formula & symmetry & system & theory & remark & result \\
\hline
monoclinic zirconia & - & titanium atom occupying a zirconium lattice site (Ti_Zr), net spin 2 μB at charge +2 and 1 μB at charge +1 & HISS & the same atoms are lower as another defect & mass-weighted displacement ΔQ between the charge states (+2/+1) 2.79 amu^½ Å; largest displacement of an atom between the charge states (+2/+1) 0.17 Å \\
O-site N near the a-Al2O3/a-InGaZnO4 interface & - & 2.7 Å into the amorphous InGaZnO4 from interface 2, at a site bonded to 1 Ga + 2 In + 1 Zn & hybrid DFT (HSE06) & one site in one model; one charge is only metastable; the glass itself may hold the carrier; includes a wider rearrangement of the stack; this method missed its lab check; includes rebonding & mass-weighted displacement ΔQ between the charge states (+1/0) 21.7 amu^½ Å \\
diamond cubic silicon & #227 & defect pair of substitutional platinum and a lithium interstitial (Pt_Si–Li_i), net spin 1 μB at charge 0 and 2 μB at charge -1 & HISS & the spin is unsure & mass-weighted displacement ΔQ between the charge states (0/-1) 1.47 amu^½ Å; largest displacement of an atom between the charge states (0/-1) 0.09 Å \\
wurtzite aluminum nitride & - & iridium atom occupying an aluminum lattice site (Ir_Al), net spin 3 μB at charge -1 and 2 μB at charge -2 & DFT (r2SCAN) & - & mass-weighted displacement ΔQ between the charge states (-1/-2) 5.08 amu^½ Å; largest displacement of an atom between the charge states (-1/-2) 0.34 Å \\
alpha-gallium nitride & - & defect pair of an aluminum atom occupying a gallium lattice site and a gallium-site vacancy (Al_Ga–V_Ga), net spin 2 μB at charge -1 and 1 μB at charge -2 & hybrid DFT (HSE06) & - & mass-weighted displacement ΔQ between the charge states (-1/-2) 1.60 amu^½ Å; largest displacement of an atom between the charge states (-1/-2) 0.10 Å \\
cubic zinc selenide & - & arsenic atom occupying a selenium lattice site (As_Se), net spin 1 μB at charge 0 and 0 μB at charge -1 & DD-r2SCAN & - & mass-weighted displacement ΔQ between the charge states (0/-1) 2.90 amu^½ Å; largest displacement of an atom between the charge states (0/-1) 0.19 Å \\
rhombohedral lanthanum aluminate & #167 & iron atom occupying an aluminum lattice site (Fe_Al), net spin 4 μB at charge +1 and 5 μB at charge 0 & DD-r2SCAN & - & mass-weighted displacement ΔQ between the charge states (+1/0) 1.95 amu^½ Å; largest displacement of an atom between the charge states (+1/0) 0.12 Å \\
antiferrodistortive strontium titanate & - & rhodium atom occupying a titanium lattice site (Rh_Ti), net spin 1 μB at charge 0 and 0 μB at charge -1 & HISS & depends on the cell's size; may include a distortion of the host itself & mass-weighted displacement ΔQ between the charge states (0/-1) 2.13 amu^½ Å; largest displacement of an atom between the charge states (0/-1) 0.09 Å \\